Simulation summary

1. arsenic-doped ZnTe (F-43m) with a dopant concentration of 5.6×10²⁰ atoms/cm³ (3.12% of the tellurium replaced), non-SOC calculation, ordered array of charge-neutral dopants, undoped r2SCAN+rVV10 cell parameters: r²SCAN (remark: not checked against measurements) energy of the L valley above the CBM (undoped) 0.355 eV, Δ(EL − Ec) of the L conduction valley on doping 0.021 eV
2. manganese-doped SiGe (F-43m) with a dopant concentration of 3.7×10²⁰ atoms/cm³ (1.56% of the germanium replaced), ordered alloy supercell, periodic charge-neutral doping, pristine r2SCAN lattice constants, SOC not included: LAK on r2SCAN geometries (remark: not checked against measurements; its carriers are neither clearly free nor bound) energy of the L valley above the CBM (undoped) 0.451 eV, Δ(EL − Ec) of the L conduction valley on doping 0.018 eV
3. lithium-doped ZnTe (F-43m) with a dopant concentration of 2.8×10²⁰ atoms/cm³ (1.56% of the zinc replaced), non-SOC calculation, ordered array of charge-neutral dopants, undoped r2SCAN+rVV10 cell parameters: LAK on r2SCAN geometries (remark: not checked against measurements) energy of the L valley above the CBM (undoped) 0.255 eV, Δ(EL − Ec) of the L conduction valley on doping -0.003 eV
4. antimony-doped ZnTe (F-43m) with a dopant concentration of 2.8×10²⁰ atoms/cm³ (1.56% of the tellurium replaced), non-SOC calculation, ordered array of charge-neutral dopants, undoped r2SCAN+rVV10 cell parameters: TASK on r2SCAN geometries (remark: not checked against measurements; its carriers are neither clearly free nor bound) energy of the L valley above the CBM (undoped) 0.262 eV, Δ(EL − Ec) of the L conduction valley on doping -0.006 eV
5. germanium-doped AlSb (F-43m) with a dopant concentration of 2.7×10²⁰ atoms/cm³ (1.56% of the aluminum replaced), non-SOC calculation, ordered array of charge-neutral dopants, undoped r2SCAN+rVV10 cell parameters: r²SCAN (remark: not checked against measurements) energy of the L valley above the CBM (undoped) 0.229 eV, Δ(EL − Ec) of the L conduction valley on doping 0.001 eV, undoped-host Γ-valley offset EΓ − Ec 0.626 eV, doping-induced change in the conduction valley offset EΓ − Ec -0.005 eV
6. AlSb (F-43m) with 6.25% of the Sb atoms replaced by Se (1.1×10²¹ cm⁻³), non-SOC calculation, ordered array of charge-neutral dopants, undoped r2SCAN+rVV10 cell parameters: TASK on r2SCAN geometries (remark: not checked against measurements) energy of the L valley above the CBM (undoped) 0.373 eV, Δ(EL − Ec) of the L conduction valley on doping -0.034 eV, undoped-host Γ-valley offset EΓ − Ec 0.956 eV
7. ZnTe (F-43m) with Li on 3.12% of the Zn sites (5.6×10²⁰ cm⁻³), periodic array of neutral dopants, at the undoped r2SCAN+rVV10 lattice, no spin-orbit coupling: r²SCAN (remark: not checked against measurements) energy of the L valley above the CBM (undoped) 0.355 eV, Δ(EL − Ec) of the L conduction valley on doping -0.007 eV